Simulation summary

crystal, system, functional, remark, thermochemical threshold energy at 0 K [eV]
formation of SH⁻ and neutral SH by electron attachment to gas-phase H2S2, parent molecule: disulfane, r2SCAN-D4//ωB97X-D3(BJ), not checked against measurements, 0.42
the gas-phase dissociative electron attachment e⁻ + CHBr2 → CHBr + Br⁻, -, PBE0-D3(BJ)//ωB97X-D3(BJ), not checked against measurements; a ground state's spin is unsure, 0.02
the gas-phase ion-pair formation e⁻ + Si(OH)2 → Si(OH)⁺ + OH⁻ + e⁻, -, r2SCAN-D4//ωB97X-D3(BJ), not checked against measurements, 10.41
the gas-phase dissociative electron attachment e⁻ + Al(OEt)2 → Al(OEt) + OEt⁻, -, B2GP-PLYP-D3(BJ)//ωB97X-D3(BJ), not checked against measurements, 1.14
gas-phase DI channel e⁻ + MgFCl → 2e⁻ + MgCl⁺ + F, -, PBE0-D3(BJ)//ωB97X-D3(BJ), not checked against measurements, 13.54
the gas-phase dissociative ionization e⁻ + Co(NH2) → Co + NH2⁺ + 2 e⁻, -, PBE0-D3(BJ)//ωB97X-D3(BJ), not checked against measurements, 13.80
OH⁻ + SiOF fragmentation channel in DEA to gaseous SiOF(OH), -, r2SCAN-D4//ωB97X-D3(BJ), not checked against measurements, 3.50
gas-phase dissociative ionization e⁻ + HfCl4(NCMe) → HfCl4⁺ + MeCN + 2 e⁻, NCMe: acetonitrile, r2SCAN-D4//ωB97X-D3(BJ), not checked against measurements, 11.93